Calculated properties

Ca₃Pd₄Sn₂(010) (space group C2/m), 6.8 Å thin film / HISS / calculated E_gap: 0.00 eV
Al2B3As3Sb2 (space group Imm2), (010) surface, 5.6 Å film / HSE06 (remark: doubtful: the cells may differ in a second way, such as a distortion that only some of them made, so their differences needn't come from the stated change) / N(E) within ~0.2 eV of EF: 0.253 states/eV per atom
MnCoFe₄Pt₂Pd₂Ni₂ (space group Pm) / HSE06 (remark: doubtful: it includes the strain energy of another functional's geometry) / formation energy per atom: -0.22 eV atom⁻¹
La₄Zr₃O₁₂ (space group R-3), N substitutional on O (4-fold site), 1/24 substitution / DD-r2SCANH (remark: doubtful) / calculated largest spacing between adjacent energy levels near the Fermi level: 2.980 eV
MgIn₆Sn₂(11-20) (space group P-3m1), 10.3 Å thin film / HSE06 / calculated E_gap: 0.00 eV
NbW₂Mo₂S₁₀ (space group Cm), freestanding sheet, 1L / HSEsol / WF: 6.14 eV
Ge₂TiSiO₈ (space group Pmmm) / r2SCAN / volume: 9.3 A^3/atom
Ta₂W₂MoS₁₀ (space group Cm), freestanding sheet, 1L / r2SCAN+D3(BJ) / calculated E_gap: 0.28 eV
La3FeAl3Si2 (space group P31m), As substituting for Si, 1 in 6 / r2SCAN-L / N(E) within ~0.4 eV of EF: 0.519 states/eV per atom
zeta′-Au₅Sn, Ir substitutional on Au (next to 10 Au and 2 Sn), 1/20 substitution / r2SCAN / unit-cell edge length a: 5.114 Å / unit cell dimension c: 14.53 Å / average of the 12 shortest interatomic distances from the doping site: 2.918 Å / ΔV/V (per-atom volumes): -0.847 %
Ca₂TeCl₂ (space group P-3m1) / DD-r2SCANH / calculated largest spacing between adjacent energy levels near the Fermi level: 4.511 eV / calculated energy separation between the highest filled and lowest empty states: 4.511 eV
ZnVO₃ (space group P-1) / MS1 / magnetic moment per atom: 0.20 μ_B/atom
InGa₂BAs₄(11-20) (space group R3m), 7.8 Å thin film / HSE03 / electron affinity χ: 3.89 eV
Zr₂RhPt₃Si₄ (space group P-4m2), Hf substitutional on Zr, 1/8 substitution / r2SCAN+SOC / N(E) within ~0.4 eV of EF: 0.232 states/eV per atom
MgCdTe₂ (space group C2/m), neutral Cd-on-Te antisite (next to 4 Cd and 2 Mg), 48 atoms/cell / r2SCAN / mean outward relaxation of the nearest neighbours around the defect: 0.228 Å / maximum host-atom displacement: 0.335 Å
YInN₂ (space group Pmmm) / r2SCAN / volume: 13.7 A^3/atom